DFT results

formula & symmetry & case & functional & remark & result \\
\hline
PbSi11 & Cm & - & GFN1-xTB (tight binding) & - & bulk modulus B0 72 GPa \\
LaH3 & Fm-3m & +1% uniaxial strain along [110] & GGA-PBE & doubtful & density of states within about 0.2 eV of the Fermi energy 0.023 states/eV per atom \\